Calculations on Cd on In's site at the P core of the 30° Shockley partial in InP [F-43m] (Burgers vector 1/6⟨112⟩, line along ⟨110⟩, glide plane (111), core structure: glide set, with its core atoms paired along the line, one defect per 16.7 Å of line) with r2SCAN yield a shortest interatomic distance to Cd at the core in charge state -1 of 2.56 angstrom, a q_Löwdin(Cd) at the dislocation core, defect charge q = -1 of 1.27 e, a separation between the most favourable binding site and the centre of the dislocation core in charge state -1 of 2.0 angstrom and a Voronoi excess volume, before segregation, of its most favourable core site at charge -1 of 9.8 %.